First-principles data

When the reaction Si3H8* → SiH3SiH2* + SiH3* on Ni-terminated δ-Ni2Si(100) (axes b < a < c) precovered with 5.7 CO per nm² (1.05 nm² cell) is calculated with r²SCAN+rVV10//rev-vdW-DF2 (remark: the same calculation in rev-vdW-DF2 missed its lab check on clean surfaces' barriers; the barrier may be too high, as the path starts above the reactants' lowest state), the E<sub>TS</sub> relative to the gas-phase reactant is -0.76 eV.
When gaseous SnCl3(OPh) (name: trichloro(phenoxo)tin) is calculated with binary-encounter-Bethe (BEB) theory on G0W0 levels//ωB97X-D3(BJ) (remark: not checked against measurements), the electron-impact total ionization cross section (TICS) at 70 eV is 28.2 Å², the electron-impact total ionization cross section (TICS) at 100 eV is 27.3 Å², the electron-impact total ionization cross section (TICS) at 200 eV is 21.4 Å², the electron-impact total ionization cross section (TICS) at 500 eV is 12.4 Å² and the electron-impact total ionization cross section (TICS) at 1000 eV is 7.49 Å².
We ran G₀W₀@r²SCAN + r²SCAN relaxation energies on Ru on the Al site in cubic Ga<sub>3</sub>AlP<sub>4</sub> (P-43m) (an ordered alloy) (remark: less sure for a partly filled d or f shell; not converged with the cell's size; not checked against measurements) and found that its charge-state transition level (1+/0) referenced to the VBM is 1.21 eV.
When an isolated Y adatom on the clean (001) surface of tetragonal β-Mo<sub>2</sub>N-type W<sub>2</sub>N is calculated with RPBE (remark: the same calculation in r2SCAN+rVV10 missed its lab check on barriers; the surface is metastable, as it has a lower form), the lowest hopping diffusion barrier is 0.714 eV.
When Ir on the Mg site in rutile magnesium difluoride (P4<sub>2</sub>/mnm) is calculated with DD-RSH-CAM, the emission linewidth at 300 K for hole capture by the 0 charge state is 1.04 eV.
We ran RPBE//rev-vdW-DF2 on the reaction Si3H8* → SiH3SiH2SiH2* + H* on Si-terminated IrSi(011) (axes b < a < c) precovered with 2.5 CH2CHCH2 per nm² (1.57 nm² cell) (remark: it may split as it lands; the saddle has no imaginary mode on a rigid slab; the layer rearranges into a higher form than its reference, and a lower one may exist; the saddle is mainly another motion than the bond's breaking; the reactant is unbound in this method, so this means little) and found that its transition-state energy relative to the adsorbed reactant is 0.84 eV.
When α-SiO<sub>2</sub>(0001) (quartz, bare siloxane termination + 4.9 adsorbed HF per nm²) (1.44 nm² cell) is calculated with RPBE//r²SCAN+rVV10 (remark: a rebuilt layer, which a real surface needn't reach), the ΔE<sub>vac</sub> vs. the unmodified surface (referenced to the potential deep in the slab) is 0.01 eV.
We ran transition-state theory on PBEsol with r²SCAN+rVV10's prefactor on a single S adatom on the Mg(0001) surface (remark: the same calculation in r2SCAN+rVV10 missed its lab check on barriers) and found that its hop frequency per pathway in the easiest direction at 25 °C is 3.5e+08 s⁻¹, its hop frequency per pathway in the easiest direction at 100 °C is 2.4e+09 s⁻¹, its hop frequency per pathway in the easiest direction at 250 °C is 2.2e+10 s⁻¹ and its hop frequency per pathway in the easiest direction at 400 °C is 7.5e+10 s⁻¹.
We ran PBEsol ΔSCF on r²SCAN+rVV10 geometries on a Br atom (bonded to 2 Hf of the surface) of reacted SiBr4 (split into Br3Si (on Hf and O) and Br (on Hf)) on bare monoclinic HfO2(-111) (coverage 0.76 per nm²) (remark: its lab check passed, but had no case like this; other products may be lower) and found that its binding energy E<sub>b</sub> of the bromine 3d5/2 level with respect to the vacuum level of the surface without adsorbates (calibrated to one measured line) is 73.62 eV.
When Pt(CH<sub>3</sub>)<sub>2</sub>(CO)<sub>2</sub> + HBr → PtH(CH<sub>3</sub>)<sub>2</sub>Br(CO)<sub>2</sub> (gas phase, oxidative addition) is calculated with PBE0-D3(BJ)//ωB97X-D3(BJ) (remark: the same calculation in ωB97M-V missed its lab check on activation energies), the singlet TS enthalpy relative to isolated reactants (T = 298 K) is 97.5 kJ/mol.
When O migration at Cu(100) (toward the bulk) (the most weakly bound atom of an adsorbed layer of 5.1 O atoms/nm² (3 per cell), with the others left on the surface, from its most stable site up to 2.15 Å deep to that 2.15 to 4.3 Å deep) is calculated with BEEF-vdW on rescaled rev-vdW-DF2 geometries (remark: not checked against measurements; not the effective barrier, as the route passes a lower minimum that would trap the atom), the energy of the saddle point relative to the starting site, without zero-point energy is 0.80 eV.
When the net reaction PtF<sub>6</sub>(gas) + 3 SiH(CH<sub>3</sub>)<sub>3</sub>(gas) → Pt(solid) + 3 SiF(CH<sub>3</sub>)<sub>3</sub>(gas) + 3 HF(gas) is calculated with RPBE//rev-vdW-DF2 (remark: this method missed its lab check, putting depositions too far uphill), the ΔE<sub>elec</sub> of reaction is -12.30 eV, the Gibbs reaction energy at 200 °C, all gases at 1 bar each is -13.42 eV, the Gibbs reaction energy at 300 °C, all gases at 1 bar each is -13.69 eV and the Gibbs reaction energy at 400 °C, all gases at 1 bar each is -13.95 eV.
We ran r²SCAN+rVV10 on the reaction Si-Si + CH3OH → Si-OCH3 + H-Si of one molecule with one Si-Si bond in hydrogenated amorphous silicon (a-Si:H) containing 10% hydrogen (H<sub>12</sub>Si<sub>108</sub> supercell) (at one 2.36 Å bond picked as typical, with the attacked Si bonded to 4 Si, and the leaving Si to 4 Si at angles of 88°, 102° and 111° to the bond, in the product) (remark: a learned potential made the glass) and found that its separation between the attacked Si and the departing Si is 3.60 angstrom, its distance of the molecule's oxygen atom from the attacked silicon atom is 1.71 angstrom, its O–H distance (O from the molecule, H the transferred atom) is 4.12 angstrom and its distance of the transferred hydrogen atom from the leaving silicon atom is 1.50 angstrom.
We ran PBEsol ΔSCF on r²SCAN geometries on Hf on the In site in cubic indium monophosphide (F-43m) (charge +1, atom: In with 4 P at 2.55 to 2.60 Å, 4.2 Å from the defect) (remark: such values missed their lab check, which had only other elements; one k-point can split like atoms by about 0.3 eV) and found that its change in indium 3d binding energy from its perfect-crystal value is 0.27 eV.
When a Cl atom (bonded to Ti, and to Ta of the surface; one of 4 alike) of intact adsorbed TiCl4 on adsorbate-free cubic-phase TaN(100) with structural distortion (coverage 0.65 per nm²) is calculated with RPBE ΔSCF on r²SCAN+rVV10 geometries (remark: not checked against measurements; the thin slab distorts; the surface is metastable, as it has a lower form; the slab is probably too thin, so it may be 0.4 eV off), the BE(Cl 2p3/2) + Φ(adsorbate-free surface) − BE(Cl 2p3/2, Cl bonded to Ti in TiCl<sub>4</sub> gas) is -3.31 eV.
We ran HSE06 on r²SCAN geometries on a Zn atom (bonded to 4 O; 2.85 Å from the defect) at an O vacancy (charge +2; the missing O was bonded to 1 In, 1 Ga and 2 Zn; nearest metals Zn at 2.6 Å, In at 2.6 Å, Ga at 2.7 Å, Zn at 2.8 Å and Ga at 3.2 Å) in amorphous oxide with a metal composition of In:Ga:Zn = 1:1:4 (remark: such values missed their lab check; a learned potential made the glass) and found that its C_Q (e²qQ/h) of ⁶⁷Zn is -25.1 MHz.
We ran HSE on Y on Zr's site in ZrO2 (P42/nmc) (remark: not checked against measurements) and found that its max. stable charge state q is 1 e and its q<sub>min</sub> (lowest stable charge state) is -1 e.
When gaseous Nb(NH2)5 (name: pentaamidoniobium) is calculated with binary-encounter-Bethe (BEB) theory on G0W0 levels//ωB97X-D3(BJ) (remark: not checked against measurements), the electron-impact total ionization cross section (TICS) at 10 eV is 0.567 Å², the electron-impact total ionization cross section (TICS) at 12 eV is 2.04 Å², the electron-impact total ionization cross section (TICS) at 15 eV is 4.63 Å², the electron-impact total ionization cross section (TICS) at 20 eV is 9.20 Å², the electron-impact total ionization cross section (TICS) at 30 eV is 15.2 Å² and the electron-impact total ionization cross section (TICS) at 50 eV is 20.0 Å².
We ran DD-RSH-CAM on Gd on Si's site in beta-Si3N4 (P63/m) (remark: the carriers may be the host's own; a charge may not be stable; this method missed its lab check; 4f levels left out) and found that its charge-state transition level (1-/3-) referenced to the VBM is 6.36 eV and its charge-state transition level (1-/3-) under the CBM is 0.51 eV.
We ran r²SCAN on cubic indium monoarsenide (F-43m) (under a constant hydrostatic pressure of 8 GPa, in tension along [100], other stresses relaxed, stress and strain counted from the hydrostatic state) (remark: not checked against measurements; an upper bound; only a few wavevectors were tested) and found that its ideal strength (true stress, limited by elastic instability) is 12.4 GPa and its tensile engineering strain at first instability is 17.5 %.
We ran PBEsol on r²SCAN geometries on a single interstitial Ni atom in a-In<sub>2</sub>O<sub>3</sub> (charge +3, Fermi level at mid-gap, mean over cells' lowest sites) (remark: not checked against measurements; a learned potential made the glass) and found that its E<sub>sol</sub> vs. bulk Ni is -1.88 eV and its solution energy (atomic Ni reference) is -7.34 eV.
We ran LAK on r²SCAN geometries on an O atom (bonded to 2 In and 1 Ga; 2.67 Å from the defect) at an O vacancy holding two H (charge 0; as two H on metals; the missing O was bonded to 1 In and 2 Ga; nearest metals Ga at 1.6 Å, Ga at 2.1 Å, In at 2.4 Å, Ga at 3.2 Å and Ga at 3.6 Å) in amorphous oxide of In and Ga in the atomic ratio 1:5 (remark: such values missed their lab check; a learned potential made the glass) and found that its C_Q (e²qQ/h) of ¹⁷O is 5.44 MHz.
We ran r²SCAN on Ca on La's site next to a vacancy of O in rhombohedral LaAlO3 (R-3c) (in its lowest form at each charge) (remark: rough, as the host's stress is far from linear; the pair may not be bound; its two charges lie on unlike sites or axes; not checked against measurements) and found that its pressure coefficient of the (0/-1) transition level relative to the valence band maximum is -1 meV/GPa and its d(E<sub>C</sub> − E<sub>T</sub>)/dp, 0/-1 level is -5 meV/GPa.
We ran r²SCAN on the 90 O atoms in amorphous oxide with a metal composition of In:Ga:Zn = 5:1:6 (defect-free, quenched sample 7) (remark: such values missed their lab check; a learned potential made the glass) and found that its mean absolute ¹⁷O NQCC (C_Q) over all O nuclei is 3.05 MHz, its mean absolute ¹⁷O quadrupolar coupling constant C_Q over the 20 sites coordinated by 3 metal atoms is 4.43 MHz and its mean absolute ¹⁷O quadrupolar coupling constant C_Q over the 69 sites coordinated by 4 metal atoms is 2.66 MHz.
We ran transition-state theory with Eckart tunneling on ωB97M-V//ωB97X-D3(BJ) on the gas-phase reaction Mo(CH<sub>3</sub>O)F<sub>5</sub> + CH<sub>3</sub>OH → Mo(CH<sub>3</sub>O)<sub>2</sub>F<sub>4</sub> + HF (remark: this method missed its lab check on rates) and found that its log10(k<sub>∞</sub>/cm³ molecule⁻¹ s⁻¹) at 100 °C is -21.3, its log10(k<sub>∞</sub>/cm³ molecule⁻¹ s⁻¹) at 200 °C is -20.1, its log10(k<sub>∞</sub>/cm³ molecule⁻¹ s⁻¹) at 300 °C is -19.3 and its log10(k<sub>∞</sub>/cm³ molecule⁻¹ s⁻¹) at 400 °C is -18.7.
When an O atom (bonded to 1 In and 2 Ga; 3.58 Å from the defect) at an O vacancy (charge +2; the missing O was bonded to 1 In and 2 Ga; nearest metals Ga at 1.8 Å, In at 1.9 Å, Ga at 2.9 Å, Ga at 3.2 Å and In at 3.7 Å) in amorphous In-Ga oxide (In:Ga = 1:1) is calculated with LAK on r²SCAN geometries (remark: such values missed their lab check; a learned potential made the glass), the C_Q (e²qQ/h) of ¹⁷O is 3.90 MHz.
When an O vacancy holding one H (charge -1; with two electrons trapped on metals) in amorphous oxide with a metal composition of In:Ga:Zn = 1:3:6 is calculated with r²SCAN (remark: not checked against measurements; a learned potential made the glass; with the core hole its sign may differ; some sites may ionize in a larger cell; some sites aren't minima in HSE06; some sites include a lasting rearrangement of the glass; most sites are probably less stable than at charge +1), the 1σ dispersion of the initial-state O 1s binding energy shift among 31 sites, averaged per site over O within 4 Å of the defect, relative to the same atoms without the defect is 0.09 eV.
We ran harmonic transition-state theory on rev-vdW-DF2 on the reaction Ir(cod)(Cp)* → Ir(cyclo[CCHCHCHCH])(cod)* + H* on Ir(111) precovered with 5.6 CO per nm² (1.61 nm² cell, cod: 1,5-cyclooctadiene) (remark: this method missed its lab check on clean surfaces' barriers; the barrier may be too low, as DFT didn't follow the whole path; any barrier to entering the layer is left out; may be too fast, as any rise to the separated fragments isn't counted) and found that its base-10 logarithm of the reaction probability per incident gas molecule at 300 °C, if not blocked by the layer is 0.0.
We ran r²SCAN-D4//ωB97X-D3(BJ) on the gas-phase dissociative ionization e⁻ + LaCl2(NEt2) → LaCl(NEt2) + Cl⁺ + 2 e⁻ (remark: not checked against measurements) and found that its thermodynamic energy threshold E<sub>thr</sub> at 0 K is 18.31 eV.
When SiC (P63mc) (6H polytype, in tension along [0001], other stresses relaxed) is calculated with GGA-PBEsol, the true stress at 15% tensile strain is 48.2 GPa, the true stress at 17.5% tensile strain is 47.3 GPa and the true stress at 20% tensile strain is 42.7 GPa.
We ran HSE on a C dangling bond (backed by three Si, a C adatom on the hollow site) with added H near the interface of SiO2 on the polar faces of 4H-SiC (model 3) (0.4 Å into the amorphous SiO2 from interface 1, the Si face, (0001), of 4H-SiC against SiO2) (remark: one site in one model; shallow levels aren't counted; a lower structure may be missing) and found that its stable net charge throughout the forbidden gap of the 4H polytype of SiC is 0.00 e.
When a Mn–In defect pair (Mn<sub>Ga</sub>–In<sub>Ga</sub>) in hexagonal gallium mononitride (charge +2, spin 1, about C1 symmetry, nucleus: Ga with 4 N at 1.92 to 2.04 Å, 3.24 Å from the atom with the most spin, mean of 2 alike) is calculated with DD-PBE0 on HSE06 geometries, the ⁶⁹Ga quadrupolar coupling constant C<sub>Q</sub> is 32.9 MHz and the site spin magnetisation (Voronoi-cell integration) is 0.009 electrons.